According to PBEsol, Al3P2As [P3m1] (+0.5% strain applied along the [0001] axis) has an average strain perpendicular to the loading direction of -0.107 %.